Computed values

1. VNiSb [I4/mmm]: r²SCAN E$_{form}$ -0.25 eV atom⁻¹
2. Ca$_2$Nd$_2$Cu$_3$O$_8$ [I4/mmm]: r²SCAN E$_{form}$ -2.37 eV atom⁻¹
3. Mg4Co4MnAl4Ge3O24 [R-3]: r²SCAN E$_{form}$ -2.28 eV atom⁻¹
4. Cd3MnFe4Ga4S16 [P1]: r²SCAN E$_{form}$ -0.73 eV atom⁻¹
5. As4S5 [P21/m]: r2SCAN+rVV10 E$_{form}$ -0.16 eV atom⁻¹
6. CoSn$_2$O$_6$ [P2$_1$2$_1$2]: r2SCAN+U+rVV10 E$_{form}$ -1.59 eV atom⁻¹
7. Sr$_2$Nb$_2$O$_5$ [P4/mmm]: r²SCAN E$_{form}$ -2.86 eV atom⁻¹
8. ScWAs$_3$ [Cmc2$_1$]: r2SCAN+rVV10 E$_{form}$ -0.46 eV atom⁻¹